* gaseous Ru(Me-amd)(CO)2, name: dicarbonyl(N,N'-dimethylacetamidinato)ruthenium: G0W0@ωB97X-D3(BJ)//ωB97X-D3(BJ) (remark: not checked against measurements) electron binding energy of occupied level 7, numbered downward from the highest with degenerate levels taken together 10.2 eV, electron binding energy of occupied level 8, numbered downward from the highest with degenerate levels taken together 11.0 eV, electron binding energy of occupied level 9, numbered downward from the highest with degenerate levels taken together 11.9 eV, electron binding energy of occupied level 10, numbered downward from the highest with degenerate levels taken together 13.6 eV, electron binding energy of occupied level 11, numbered downward from the highest with degenerate levels taken together 14.1 eV, electron binding energy of occupied level 12, numbered downward from the highest with degenerate levels taken together 14.5 eV
* interstitial O near the a-ZrO2/a-Al2O3 interface, 1.2 Å into amorphous Al2O3 from interface 2, bonded to 1 Al + 1 O + 1 Zr at charge 0 and to 2 Al + 1 Zr at charge -2: hybrid DFT (HSE06) (remark: one site in one model; the defect moves or rebonds away from this site; its depth differs with its charge) net spin moment of the cell at charge -2 0.00 Bohr magnetons, d(O–Al), shortest bond of the O atom, q = -2 1.857 Å, Q(O) from IAO analysis, charge state -2 -0.81 e
* interstitial H near the interface of Hf0.5Zr0.5O2/SiO2 on Si(001), 0.7 Å into the amorphous SiO2 from interface 2, the first interface of SiO2 with Hf0.5Zr0.5O2, bonded to 1 O at charge +1, bonded to 1 Hf + 1 Zr at charge -1: hybrid DFT (HSE06) (remark: one site in one model; one charge is only metastable; the H stays a proton, with its electrons on the stack's own atoms; this method missed its lab check; includes rebonding) configuration-coordinate difference ΔQ between the +1 and 0 charge states 13.5 amu^½ Å
* Ru(0001)-(2×2)-O (hcp hollow, 1/4 ML), band of the symmetric Ru-O stretch of O bonded to Al and three Ru (one mode per cell) at the reacting site after the step AlMe3 → AlMe2* + Me*, 1.0 nm² surface cell: r2SCAN+rVV10 (remark: such values missed their lab check in r2SCAN+rVV10; the product may have lower forms) ν̃_harm 436 1/cm, harmonic wavenumber ν̃ of the deuterated analogue (D instead of H) 427 1/cm
* F/Si(111) with one F atop every surface Si atom, recoil ejection of Si from the surface, Si kicked along the outward surface normal with 13.01 eV, bonded by 4 Si-Si bonds, 2.36 Å beneath the topmost atom, 1.15 nm² supercell, T = 0 K, single trajectory: r2SCAN molecular dynamics restoring force on Si at 5.8 fs 3.57 eV/Å, restoring force on Si at 12.03 fs 3.61 eV/Å, restoring force on Si at 17.71 fs 4.39 eV/Å, restoring force on Si at 25.49 fs 2.38 eV/Å, restoring force on Si at 34.48 fs 1.99 eV/Å, restoring force on Si at 42.85 fs 2.24 eV/Å
* [Y(C6H4O7)(H2O)5]- in aqueous media, dodecahedral, singlet, ligand bound by 1 alcohol O and 2 carboxyl O; ligand, in any protonation state: citrate: B3LYP-D4/C-PCM with no outer waters internuclear distance between the most positively charged H and the O bonded to it 0.970 Å, ZPVE 590.9 kJ/mol, co-ordination number of the yttrium centre 8
* gas-phase protonolysis Nb(N(CH3)2)5 + HCOOH → Nb(N(CH3)2)4(HCOO) + HN(CH3)2: ωB97M-V//ωB97X-D3(BJ) (remark: this method missed its lab check on transition metals' reaction enthalpies) Δ_rH(298 K) -98.6 kJ/mol, reaction free energy ΔG at 100 °C and 1 bar -102.7 kJ/mol, reaction free energy ΔG at 200 °C and 1 bar -103.6 kJ/mol, reaction free energy ΔG at 300 °C and 1 bar -104.4 kJ/mol, reaction free energy ΔG at 400 °C and 1 bar -105.2 kJ/mol
* the reaction CHCHCCHO* → CHCHCCO* + H* on Rh(100): harmonic transition-state theory on rev-vdW-DF2 (remark: this method missed its lab check on barriers) log10 k_fwd (s⁻¹) at 200 °C 6.9, log10 k_fwd (s⁻¹) at 300 °C 8.1, log10 k_fwd (s⁻¹) at 400 °C 8.9, log10 of the backward rate constant in site⁻¹ s⁻¹ at 300 °C and unit coverages 7.2
* C (Fd-3m), Al on C's site next to interstitial H, net spin 1 μB at charge -1 and 0 μB at charge -2: HISS (remark: the pair isn't bound at some charges; such values missed their lab check) photon energy of vertical emission on electron capture at charge -1, if radiative 0.33 eV, optical ionization energy (vertical) for electron detrapping from charge -2 0.82 eV, vertical transition energy for radiative hole capture, initial charge state -2 5.20 eV, optical ionization energy (vertical) for hole detrapping from charge -1 5.69 eV
* SiO2/Si0.5Ge0.5(001) interface with the Si0.5Ge0.5 strained to Si, Si dangling bond (backed by two Si and one Ge, a centre of the Pb family) near the interface, 0.9 Å into the Si0.5Ge0.5 from interface 1, total charge 0, reaction: Si-H → bare Si + H on a nearby anion: r2SCAN + harmonic transition-state theory (remark: one path at one site in one model; only H's modes are counted; no tunnelling; the same calculation in HSE06 missed its lab check) hydrogen-to-deuterium isotope effect on the forward reaction rate at 125 °C 2.1, hydrogen-to-deuterium isotope effect on the forward reaction rate at 400 °C 1.7
* zinc-blende AlAs (F-43m), B on As's site, neutral, 2 unpaired electrons, 1e20 defects/cm³: PBEsol (partly with r2SCAN force constants) + T-matrix and Boltzmann transport (remark: the same calculation in r2SCAN missed its lab check; leaves out scattering by the defect's spin or reorientation; rough, as its electronic state depends on the k-points; sensitive to a small gap between the defect's levels) relative reduction in κ_ph (300 K) 64 %, additional thermal resistivity at room temperature 25 m K/kW
* a-GaZnO (Ga:Zn = 2:1), O atom (bonded to 3 Ga; 2.65 Å from the defect) at an O vacancy holding one H (charge +1; as H on metal; the missing O was bonded to 2 Ga and 1 Zn; nearest metals Zn at 1.9 Å, Ga at 2.0 Å, Ga at 2.5 Å, Ga at 3.1 Å and Ga at 3.2 Å): DFT (r2SCAN) (remark: not checked against measurements; a learned potential made the glass; without the cell's charged background, about 0.2 eV higher per unit of positive charge; with the core hole its sign may differ) initial-state contribution to the O 1s binding energy shift from the average over O atoms in the defect-free film 0.85 eV, initial-state chemical shift of the O 1s XPS binding energy from the same atom's defect-free value 0.39 eV
* β-Si3N4(0001) with 6.0 OH and 6.0 NH per nm², etch step (*N)2(*NH)Si(OH) + H2O(g) → (*N)(*NH)Si(OH)2 + *NH (H2O breaking the Si-N back bond (to *N), with a neighbouring group of the surface as the proton's relay), 1.50 nm² cell: r2SCAN+rVV10 (remark: the surface is metastable, as it has a lower form) out-of-plane dipole change per cell with the reaction products still adsorbed (relative to the surface before reaction, positive outwards) 0.54 e Å
* a-In–Ga–Zn–O with cation ratio In:Ga:Zn = 10:1:1, In atom (bonded to 5 O; 2.45 Å from the defect) at an O vacancy (charge +2; the missing O was bonded to 4 In; nearest metals In at 2.1 Å, In at 2.2 Å, In at 2.5 Å, In at 2.7 Å and In at 3.0 Å): LAK on r2SCAN geometries (remark: such values missed their lab check, which had only other elements; a learned potential made the glass; includes a lasting rearrangement of the glass) ¹¹⁵In NQCC (C_Q) 260 MHz
* alpha-Al2O3, zirconium–hydrogen complex (Zr_Al–H_i), charge -2, spin 1, about C3 symmetry, nucleus: Al with 6 O at 1.84 to 1.98 Å, 4.77 Å from the atom with the most spin, mean of 3 alike: hybrid DFT (HSE06) net unpaired spin inside the atomic Voronoi polyhedron 0.002 electrons, N_s↑ − N_s↓ in the atom's PAW sphere 0.001 electrons, PAW-sphere p spin population of the atom 0.001 electrons
* Ru segregant at the N-terminated Rh(111)/WC-type TaN(0001) coincidence interface, A = 1.00 nm² per solute, coincidence lattice of 16:13 surface meshes, azimuthal rotation 13.9°, TaN strained by 1.5% and 1.5%: RPBE (remark: not checked against measurements; an idealized interface, with no sites tried inside the TaN) solute binding energy at the most stable site relative to a substitutional site in bulk Rh, negative if bound -0.09 eV